Simulation summary

| Formula | Case | Functional | Fractional contribution of the defect's magnesium atom to the kinetic energy of the mode | Mode kinetic energy fraction on the top contributor of 5 nearby Ga atoms | Modal KE fraction (nearby Ga, 2nd highest value of 5) | Fraction of the mode's kinetic energy on a nearby Ga atom (3rd largest contribution among 5 such atoms) | Fraction of the mode's kinetic energy on a nearby Ga atom (4th largest contribution among 5 such atoms) | Fraction of the mode's kinetic energy on a nearby Ga atom (5th largest contribution among 5 such atoms) |
|---|---|---|---|---|---|---|---|---|
| gallium mononitride | Mg substituting for Ga (MgGa), charge -1, C3v symmetry, local vibrational mode: the highest of 2, 2-fold degenerate, in a phonon gap | r2SCAN meta-GGA | 0.41 | 0.05 | 0.05 | 0.05 | 0.04 | 0.03 |